Calculated properties

Compound; Symmetry; Functional; Remark; ΔH_mix from the P3121 end members S and Se [meV atom⁻¹]
SeS2; C2, monoclinic; PBE+D3(BJ); doubtful: the cell and its end members may not have kept one structure; 25.14
Se2S; C2, monoclinic; LDA; doubtful: it includes the strain energy of another functional's geometry; 19.95